First-principles data

Crystal; System; Theory; Remark; Zr 3d5/2 BE (vs. E_vac of the adsorbate-free surface, one-point calibration to experiment) [eV]
clean m-ZrO2(-111); "surface Zr atom (bonded to 6 O, and to Cl of the adsorbate; 1.3 Å below the adsorbate-free surface's top heavy atom; one of 2 alike) beside reacted Cl2 (split into Cl (on O) and Cl (on Zr)), θ = 0.75 nm⁻²"; PBEsol ΔSCF on r²SCAN+rVV10 geometries; "its lab check passed, but had no case like this; its calibration, in a metal, may not carry over; other products may be lower; less sure for a transition metal in a compound"; 186.50